Calculated properties

At the r2SCAN+U level, La2CuFeO6 (R-3) shows an electron eff. mass (ab plane) of 1.6 mₑ and a me* along c of 1.2 mₑ.
At the r²SCAN level, VFe6Ge (P4/mmm) shows a shear modulus G of 58.8 GPa, a Young's modulus of 154 GPa, a Poisson's coefficient ν of 0.31, a theoretical density of 7.92 g/cc, a bulk modulus of 128 GPa and a universal anisotropy index A^U of 4.0.
According to r2SCAN+U, trirutile LiNiFeF6 (P4_2nm) has an energy above the convex hull of 0.0 meV atom⁻¹ and a theoretical density of 4.00 g/cc.
At the r²SCAN level, ScMg3Ag (C2/m) shows a Sc 3d PDOS at EF (states/eV/Sc atom) of 1.60 and an Ag 4d PDOS at EF (states/eV/Ag atom) of 0.047.
According to r²SCAN, CaHfRh4Si4 (P4/mmm) has a width of the hyperbolic frequency range of 0.00 eV and an average interband ε₂ between 800 and 2500 nm of 40.
According to r2SCAN+U, RbVOF3 (Pbam) has a stiffness matrix element C11 of 45.3 GPa, a stiffness matrix element C12 of 20.0 GPa, a stiffness matrix element C13 of 19.5 GPa, a stiffness matrix element C22 of 52.6 GPa, a stiffness matrix element C23 of 21.9 GPa and a stiffness matrix element C33 of 141 GPa.
According to r²SCAN, V5MoFe2 (I4/mmm) has a shear modulus G of 84.3 GPa, a Young's modulus of 213 GPa, a Poisson's coefficient ν of 0.26, a theoretical density of 7.31 g/cc, a bulk modulus of 150 GPa and a universal anisotropy index A^U of 0.49.
At the r2SCAN+U+rVV10 level, Tl2MnI2Br4 (C2/m) shows a N(EF) including spin-orbit coupling of 0.05 per eV per atom.
According to r²SCAN, beta-TiFeH (Pmma) has a stiffness matrix element C44 of 78.7 GPa, a stiffness matrix element C55 of 110 GPa and a stiffness matrix element C66 of 77.2 GPa.
According to r²SCAN, LaCuIn6 (P4/mmm) has a DOS at the Fermi level of 0.29 per eV per atom.
According to r²SCAN, Pd2Ag (I4/mmm) has a mean atomic volume of 15.6 Å3/atom.
At the r²SCAN level, Sc4TiAl3 (P4/mmm) shows an interband imaginary permittivity ε″ at 3 eV of 14 and an interband imaginary permittivity ε″ at 5 eV of 7.3.
According to r2SCAN+rVV10, Zn(BF4)2 (C2/c) has an average QTAIM charge of Zn of 1.55 e, an average QTAIM charge of B of 2.52 e and an average QTAIM charge of F of -0.82 e.
According to r²SCAN, Sc4Pt3 (R-3) has a position of the reflectivity dip of 410 nm and a reflectivity at the bottom of the spectral dip of 35 %.
According to r2SCAN+rVV10, K4PtAs2 (R-3m) has a magnetic moment per atom of 0.00 μB/atom.
At the HSE level, AgTaTe4 (P-1) shows a calculated band gap Eg of 0.00 eV.
According to r2SCAN+rVV10 shifted to the HSE06 gap, Ca2SiSe4 (P2_1/m) has an absorption threshold for vertical transitions at α = 1 μm⁻¹ of 3.30 eV, a calculated absorption edge offset above Eg of 0.51 eV, an absorption threshold for vertical transitions at α = 10 μm⁻¹ of 3.96 eV, a 589 nm absorption coefficient due to k-conserving transitions of 0.00 per μm and a η_max of an ideal 0.5 μm thick solar cell (direct transitions only) of 2.4 %.
At the r²SCAN level, LaThN2 (R-3m) shows a real dielectric function ε1(633 nm) of 0.13 and an ε2 at 633 nm of 0.78.
At the r²SCAN level, GaCrRhO6 (P42nm) shows a dNN(Cr–O) of 1.88 Å, a dNN(Rh–O) of 1.94 Å and a dNN(Ga–O) of 1.96 Å.
According to r²SCAN, Cu2NiBS4 (I-4) has a formation energy of -0.43 eV atom⁻¹.
At the r2SCAN shifted to the HSE06 gap level, Li2SrPbO4 (I-42m) shows a long-wavelength refractive index of 1.99, an electronic contribution to the dielectric constant of 3.97, a refractive index at 589 nm of 2.09, a Δn (long-wavelength limit) of 0.025, a birefringence at 589 nm of 0.023 and a νd of 12.
At the r²SCAN level, NbRu3 (I4/mmm) shows a calculated band gap Eg of 0.00 eV. Experimentally, NbRu3 (phase not stated) has a band gap of 0 eV (a metal, no gap).
At the r²SCAN level, SmMn2Ge2 (I4/mmm) shows a net magnetisation without the 4f contribution of 0.00 μB per formula unit.
According to r²SCAN, BaPd4BiAs2 (P4/mmm) has a real dielectric function ε1(633 nm) of -9.1 and an ε2 at 633 nm of 11.